A V_Si-V_Si pair in diamond cubic silicon (Fd-3m) (charge +1, spin 1/2, about C2h symmetry, nucleus: Si with 3 Si at 2.36 to 2.44 Å, 3.7 Å from the atom with the most spin, mean of 4 alike) was studied in HSE06 (remark: the ground state is unsure; not the lowest state that a search found; the isotropic part lacks core polarization), where its isotropic hyperfine constant a(²⁹Si) equals -25.7 MHz and its axial component b of the ²⁹Si hyperfine tensor (A∥ = a + 2b) equals 1.29 MHz.